amorphous gallium zinc oxide with an atomic Ga:Zn ratio of 1:5, O atom (bonded to 4 Zn; 3.08 Å from the defect) at interstitial H (charge -1; as H on metal; nearest metals Zn at 1.6 Å, Zn at 2.7 Å, Zn at 2.8 Å, Zn at 3.0 Å and Zn at 3.2 Å) by LAK on r²SCAN geometries (remark: such values missed their lab check; a learned potential made the glass; usually not the lowest form at this charge; includes a lasting rearrangement of the glass) → ¹⁷O quadrupolar coupling constant C_Q -1.69 MHz
cubic BN, Fe_i by r²SCAN → shortest Fe–B bond length, q = +2 1.81 Å, shortest Fe–B bond length, q = +1 1.78 Å, shortest Fe–B bond length, q = 0 1.78 Å, shortest Fe–N bond length, q = -1 1.70 Å